DFT (r2SCAN) run on CaLiYIn (F-43m, no. 216), lattice fixed to that of CaLiScIn finished: electronic DOS in a window of about ±0.2 eV centered on the Fermi energy = 0.554 states/eV per atom, ⟨vF⟩ = 4.010 10⁵ m/s
PET-OMAD-S (machine-learned potential) run on SnPbGe3Si3 (Pm, no. 6), biaxially strained by -2% in the (001) plane finished: atomic volume = 24 Å³/atom